r²SCAN+rVV10//rev-vdW-DF2 run on Rh(CH2CHCH2)(CO)2* on CO-precovered Rh(211), 7.5 CO nm⁻², periodic surface cell of 1.07 square nanometres (remark: the same calculation in rev-vdW-DF2 missed its lab check on clean surfaces; the layer rearranges into a higher form than its reference, and a lower one may exist; the slab's lower magnetic state isn't used; it binds differently on the clean surface) finished: change in adsorption energy relative to the clean surface (positive = weaker binding) = 1.60 eV
optB88-vdW//rev-vdW-DF2 run on CH3CH2OH on Ru(0001) precovered with C8H12 (1,5-cyclooctadiene) at 1.3 per nm², 1.59 nm² cell, cod: 1,5-cyclooctadiene (remark: the same calculation in rev-vdW-DF2 missed its lab check on clean surfaces; the clean surface's cell may differ in width; it binds differently on the clean surface) finished: change in adsorption energy relative to the clean surface (positive = weaker binding) = 0.11 eV
r²SCAN+rVV10//rev-vdW-DF2 run on atomic N adsorbed on Ir(111) precovered with 1.9 (EtCp) per nm², 1.61 nm² cell (remark: the same calculation in rev-vdW-DF2 missed its lab check on clean surfaces; the clean surface's cell may differ in width) finished: change in adsorption energy relative to the clean surface (positive = weaker binding) = 0.13 eV
r²SCAN+rVV10//rev-vdW-DF2 run on SiHI2* on Si-terminated CoSi2(111) precovered by CO* at 3.6 nm⁻², periodic surface cell of 1.12 square nanometres (remark: the same calculation in rev-vdW-DF2 missed its lab check on clean surfaces; an adsorbed state may be short-lived) finished: change in adsorption energy relative to the clean surface (positive = weaker binding) = 0.31 eV
r²SCAN+rVV10//rev-vdW-DF2 run on SiH3SiH2 adsorbed on Mo(321) precovered with 5.4 Si per nm², 1.11 nm² cell (remark: the same calculation in rev-vdW-DF2 missed its lab check on clean surfaces; a bond is so stretched that an adsorbate may be little more than its pieces; an adsorbate has partly split; an adsorbed state may be short-lived; the clean surface was searched harder than the layer) finished: change in adsorption energy relative to the clean surface (positive = weaker binding) = 0.66 eV